DFT (r2SCAN) gives Th$_{3}$P$_{2}$N$_{2}$ (space group R$\bar{3}$m) a theoretical bandgap energy of 1.2 eV.

DFT (r2SCAN) gives CaCu5-type YCo$_{5}$ a theoretical bandgap energy of 0.0 eV.

DFT (r2SCAN) gives Sr$_{2}$AlS$_{3}$ (space group P2/c) a theoretical bandgap energy of 1.4 eV.

r²SCAN+rVV10 predicts that Hf$_{2}$WO$_{7}$ (space group P2$_{1}$/c) has a theoretical bandgap energy of 3.6 eV.

hybrid DFT (HSE06) gives NaRuO$_{3}$ (space group Pnma) a theoretical bandgap energy of 1.4 eV.

DFT (r2SCAN) predicts that Mn$_{2}$Ti$_{3}$N$_{5}$ (space group R$\bar{3}$m) has a theoretical bandgap energy of 0.0 eV.

DFT (r2SCAN) predicts that Ti5Mn3C (space group P4/mmm) has a theoretical bandgap energy of 0.0 eV.

DFT (r2SCAN) gives Cu2TiO5 (space group P63/mmc) a theoretical bandgap energy of 0.0 eV.

DFT (r2SCAN) gives B20 CrSi a theoretical bandgap energy of 0.0 eV. When it is measured, the band gap is 0 eV (metallic, no gap).

r²SCAN+U gives Ti2WO6 (space group Pmn21) a theoretical bandgap energy of 0.6 eV.

DFT (r2SCAN) predicts that Nb$_{15}$Al$_{3}$Sn$_{2}$ (space group P4$_{2}$/m) has a theoretical bandgap energy of 0.0 eV.

DFT (r2SCAN) gives cubic ZrN a theoretical bandgap energy of 0.0 eV. In experiments on ZrN (Fm-3m), the band gap is 0 eV (NaCl type, a metal, no gap).

DFT (r2SCAN) predicts that Ag$_{2}$PtHfO$_{5}$ (space group P$\bar{1}$) has a theoretical bandgap energy of 0.6 eV.

hybrid DFT (HSE06) gives GeTcO$_{4}$ (space group P2/c) a theoretical bandgap energy of 2.9 eV.

DFT (r2SCAN) gives Ag1 F6 Si1 (space group P-1, No. 2) a theoretical bandgap energy of 1.0 eV.

DFT (r2SCAN) gives LiBeAs (space group P4/nmm) a theoretical bandgap energy of 1.4 eV.

hybrid DFT (HSE06) gives Ba4Mn2Hf2O11 (space group P42/mmc) a theoretical bandgap energy of 2.1 eV.

r²SCAN+rVV10 predicts that GeTeSe (space group I4$_{1}$/acd) has a theoretical bandgap energy of 0.8 eV.

DFT (r2SCAN) gives InRhTiO$_{5}$ (space group P$\bar{1}$) a theoretical bandgap energy of 1.8 eV.

DFT (r2SCAN) gives TaMn$_{2}$AlC$_{2}$ (space group P6$_{3}$/mmc) a theoretical bandgap energy of 0.0 eV.

DFT (r2SCAN) predicts that GaGeO$_{3}$ (space group P$\bar{3}$1m) (spin polarisation off) has a theoretical bandgap energy of 3.0 eV.

hybrid DFT (HSE06) gives BaMnCuAsTe (space group P4/nmm) a theoretical bandgap energy of 1.0 eV.

hybrid DFT (HSE06) predicts that TiGeSb$_{2}$S$_{6}$ (space group P6$_{3}$22) has a theoretical bandgap energy of 0.6 eV.

hybrid DFT (HSE06) predicts that Cs$_{4}$SiBr$_{3}$ (space group P$\bar{4}$2m) has a theoretical bandgap energy of 1.5 eV.